First-principles data

## TiVGe (space group Pnma), (1 0 0) surface plane, d_slab = 6.6 Å
r2SCAN results
spin polarization P close to the Fermi level: 20.32 %
largest atomic spin magnetic moment: 2.432 Bohr magnetons

## Cu4Pd2AuSn (space group Amm2)
BLYP results
remark: doubtful: it includes the strain energy of another functional's geometry
formation energy: -0.05 eV/atom

## Zn3CdHgSeTe4 (space group Pm)
LDA results
remark: doubtful: it includes the strain energy of another functional's geometry
energy of mixing ΔE_mix (reference states: Cd4HgSeTe4 and Zn4HgSeTe4, both in space group R3m): 12.47 meV atom⁻¹

## V3WAl2C2 (space group P3m1)
r2SCAN+rVV10 results
DOS near E_F (about ±0.4 eV): 0.550 states/eV per atom

## LaRh2P2 (space group P4/nmm), (1 0 0) surface plane, d_slab = 12.5 Å
r2SCAN results
mean nearest-neighbor separation: 2.467 Å
film thickness (nucleus to nucleus): 11.10 Å
minimum distance between any two atoms: 2.274 Å

## Ca5Ir3O12 (space group P-62m)
BEEF-vdW results
remark: doubtful: the average over energy may be far from the value at the Fermi level itself, and can even change the other way
DOS near E_F (about ±0.4 eV): 0.545 states/eV per atom

## Y2Ni4Ge3Si (space group P-4m2), Pt replacing Ni (site 2 of 3), 1 of 16 replaced
PBEsol results
substitution energy E_sub: -0.52 eV

## ScIrCoSn (space group F-43m), (1 1 0) surface plane, d_slab = 4.4 Å
HSE06 results
work function: 3.57 eV

## NpOI (space group P4/nmm)
rev-vdW-DF2 results
largest atomic spin magnetic moment: 3.893 Bohr magnetons

## Fe5B2Si (space group I4/mcm), Cd replacing Si, 1 of 4 replaced
PBEsol results
remark: doubtful: it relaxed to a cell whose proportions differ from the given one's by over 8%
substitution energy E_sub: 3.94 eV

## Ta2Se3 (space group P2_1/m)
PBEsol results
average nearest-neighbor distance around Se (CN = 3): 2.601 Å

## BaAl2S4 (space group P4/nbm), (1 0 0) surface plane, d_slab = 11.5 Å
HISS+SOC results
calculated direct band gap: 4.928 eV
experimental value: bulk BaAl2S4 (cubic, Pa-3): band gap = 4.1 eV

## ScAu, (110) film, about 14 Å thick
r2SCAN results
DOS near E_F (about ±0.2 eV): 0.774 states/eV per atom

## Ca4CoNiO6 (space group C2/m)
HSE06 results
remark: doubtful: it includes the strain energy of another functional's geometry
formation energy: -2.46 eV/atom

## TlI3 (space group Pnma), (0 1 0) surface plane, d_slab = 6.2 Å
SevenNet-l3i5 (machine-learned potential) results
surface energy per unit area: 0.02 J m-2

## La2Zn2In (space group P4/mbm)
AM05 results
DOS near E_F (about ±0.2 eV): 0.905 states/eV per atom

## orthorhombic AgGaS2, (0 1 0) surface plane, d_slab = 7.9 Å
PET-OMAD-S (machine-learned potential) results
surface energy per unit area: 0.37 J m-2

## TaFePt2 (space group P4/mmm), Zn replacing Fe, 1 of 8 replaced
PET-OMat-S (machine-learned potential) results
substitution energy E_sub: 0.44 eV

## Co2Fe (space group I4/mcm), (1 0 1) surface plane, d_slab = 8.6 Å
TASK results
DOS near E_F (about ±0.2 eV): 0.806 states/eV per atom
spin polarization P close to the Fermi level: -70.40 %
largest atomic spin magnetic moment: 3.222 Bohr magnetons

## Sr2SnTe3 (space group C2/c)
HSE06 results
average nearest-neighbor distance around Sr (CN = 6): 3.333 Å

## CoPt6Sn (space group P4/mmm), neutral Co antisite on the Sn site, periodic cell with 32 atoms
r2SCAN+rVV10 results
remark: doubtful
total spin moment per cell: 3.378 Bohr magnetons

## Ti2ZnAl3 (space group P6_3/mmc)
PET-OMAD-S (machine-learned potential) results
lowest optical phonon frequency at Γ (imaginary shown as negative): 76.91 cm^-1

## IrPd8 (space group I4/mmm)
vdW-DF2 results
DOS near E_F (about ±0.2 eV): 2.020 states/eV per atom

## Fe3Co3Ni (space group P1), Ga replacing Co (next to 4 Co, 6 Fe and 4 Ni), 1 of 12 replaced
AM05 results
remark: doubtful: it includes the strain energy of another functional's geometry
substitution energy E_sub: -0.73 eV

## URuSi (space group Pnma), Y replacing U, 1 of 8 replaced
PBEsol results
remark: doubtful: the cells may be in different spin or electronic states, so their differences needn't come from the stated change
DOS near E_F (about ±0.4 eV): 1.342 states/eV per atom

## MgPtAgGa (space group F-43m)
PET-OMAD-S (machine-learned potential) results
remark: without LO-TO splitting
highest-frequency Γ mode without LO–TO splitting: 269 cm^-1

## PdAu3Cu2In3 (space group P-62m), neutral Cu vacancy, 27-atom supercell, elemental reference states
N12 results
remark: doubtful: it includes the strain energy of another functional's geometry
energy of formation: 0.26 eV

## Sn2GeBr6 (space group P-31m)
evGW0@r2SCAN results
calculated energy gap: 3.24 eV

## Y3Pd2 (space group P4/mbm), (1 0 0) surface plane, d_slab = 11.5 Å
HSE06 results
DOS near E_F (about ±0.2 eV): 0.782 states/eV per atom

## NaRhSe2 (space group R3m), Cl replacing Se (site 1 of 2), 7.14% Cl doping
mBJ results
calculated largest E_g near the Fermi energy: 1.264 eV
calculated highest occupied to lowest unoccupied eigenvalue gap: 0.000 eV

## YTlSSe (space group P63mc), (11-20) surface, 4.0 Å film
PBEsol results
electron affinity χ: 2.89 eV

## CaMgP2Se6 (space group R3)
MGGAC results
electron effective mass m*: 0.71 m_e